We ran r2SCAN on Sr2Pd3ZnAl4 in P-4m2 and found that its mean Bader basin volume V_Bader of Sr is 18.5 Å^3, its mean Bader basin volume V_Bader of Pd is 31.5 Å^3, its mean Bader basin volume V_Bader of Zn is 22.2 Å^3 and its mean Bader basin volume V_Bader of Al is 12.1 Å^3.